Simulation summary

single bismuth adatom at an A-type step, with its square microfacet, on Pd(111)
functional: transition-state theory on RPBE with PBEsol's prefactor
remark: the same calculation in r2SCAN+rVV10 missed its lab check on barriers; the slab's magnetism may be an artefact; the prefactor is assumed, and may be tenfold off
rate per path of descending the step by exchange (25 °C): 3.3e+08 s⁻¹
rate per path of descending the step by exchange (100 °C): 1.8e+09 s⁻¹
rate per path of descending the step by exchange (250 °C): 1.2e+10 s⁻¹
rate per path of descending the step by exchange (400 °C): 3.5e+10 s⁻¹

single iron adatom at an A-type step, with its square microfacet, on Ir(111)
functional: transition-state theory on RPBE with r²SCAN+rVV10's prefactor
remark: the same calculation in r2SCAN+rVV10 missed its lab check on barriers; the prefactor is assumed, and may be tenfold off
rate per path of descending the step by exchange (25 °C): 0.058 s⁻¹
rate per path of descending the step by exchange (100 °C): 33 s⁻¹
rate per path of descending the step by exchange (250 °C): 46000 s⁻¹
rate per path of descending the step by exchange (400 °C): 2.5e+06 s⁻¹

Co monomer at a close-packed step on V(110)
functional: transition-state theory on RPBE with PBEsol's prefactor
remark: the same calculation in r2SCAN+rVV10 missed its lab check on barriers; the adatom is metastable, as it's lower once it enters or rearranges the surface; the program warned about an electronic state; functionals disagree on its spin; the prefactor is assumed, and may be tenfold off
rate per path of descending the step by exchange (25 °C): 6.5e+06 s⁻¹
rate per path of descending the step by exchange (100 °C): 8.5e+07 s⁻¹
rate per path of descending the step by exchange (250 °C): 1.6e+09 s⁻¹
rate per path of descending the step by exchange (400 °C): 8e+09 s⁻¹

single indium adatom at an A-type step, with its square microfacet, on Hf(0001)
functional: transition-state theory on r²SCAN+rVV10 with PBEsol's prefactor
remark: this method missed its lab check on barriers; the slab's magnetism may be an artefact; the prefactor is assumed, and may be tenfold off
rate per path of descending the step by exchange (25 °C): 330 s⁻¹
rate per path of descending the step by exchange (100 °C): 31000 s⁻¹
rate per path of descending the step by exchange (250 °C): 5.4e+06 s⁻¹
rate per path of descending the step by exchange (400 °C): 9.5e+07 s⁻¹